Simulation summary

r2SCAN with HSE06 band edges gives the H interstitial in wurtz-stannite Cu$_2$HgSiSe$_4$ (under the most favorable growth conditions for the defect) a defect formation energy E^f for a mid-gap Fermi level of 1.45 eV.